DFT results

| formula | symmetry | functional | remark | energy of mixing from NbS2 and WS2 in the P-3m1 structure [meV/atom] |
|---|---|---|---|---|
| monoclinic NbWS4 | P2/m | optB88-vdW | doubtful: it includes the strain energy of another functional's geometry | -0.378 |